Simulation summary

Q: What does r²SCAN give for C2CoNaO6 (P-3, #147)?
A: The cell volume per atom is 10.5 Å³ per atom.

Task: estimate the GGA-PBEsol result for Al2B6Sc (P6/mmm, #191).
Answer: cell volume per atom 8.8 Å³ per atom

Task: estimate the r2SCAN+rVV10 result for Rh3Te4 (C2/m, #12).
Answer: cell volume per atom 22.5 Å³ per atom

Q: What does r²SCAN give for HfOs3Ti2 (P-3m1, #164)?
A: The cell volume per atom is 15.5 Å³ per atom.

Task: estimate the r²SCAN result for HgK2O6S2 (R-3m, #166).
Answer: cell volume per atom 23.5 Å³ per atom

Task: estimate the r²SCAN result for Cs2H2S (Amm2, #38).
Answer: cell volume per atom 28.8 Å³ per atom

Q: What does r2SCAN+U give for Li3MnO3F (Pmmm)?
A: The cell volume per atom is 8.0 Å³ per atom.

Task: estimate the r2SCAN+rVV10 result for Fe4GeTa2Zn (P4/mmm, #123).
Answer: cell volume per atom 13.1 Å³ per atom

Task: estimate the r2SCAN+rVV10 result for AsHgO4Zn (C2/m, #12).
Answer: cell volume per atom 15.9 Å³ per atom

Q: What does GGA-PBEsol give for CaIr2SiP (I4mm)?
A: The cell volume per atom is 15.9 Å³ per atom.

Task: estimate the r²SCAN result for Ta3MoC4 (R-3m).
Answer: cell volume per atom 11.1 Å³ per atom

Q: What does r²SCAN give for Cl8CoS (I212121, #24)?
A: The cell volume per atom is 25.7 Å³ per atom.